Computed values

Q: What does HSE06 + SOC give for electrons in Ga3AlN4 (Cm)?
A: The thermoelectric power (TEP) at 600 K with doping of 1e+18 per cubic centimetre is -397 μV K⁻¹, the thermoelectric power (TEP) at 600 K with doping of 1e+19 per cubic centimetre is -207 μV K⁻¹ and the thermoelectric power (TEP) at 600 K with doping of 1e+20 per cubic centimetre is -67 μV K⁻¹.

Q: What does DFT-r2SCAN give for Ga3PSe3 (Pmn21) (at 600 K)?
A: The median group velocity v_g of the heat carriers in the most thermally resistive direction is 1.6 km/s and the κ-weighted median phonon lifetime for transport along the least conductive direction is 21 ps.

Task: estimate the r2SCAN+rVV10 result for Rb2AgNbS4 (Fddd, orthorhombic).
Answer: E_f -1.2 eV/atom

Q: What does DFT-r2SCAN give for CsCOF3 (P2_1/c, monoclinic)?
A: The c_V(298 K) is 0.491 J/g·K.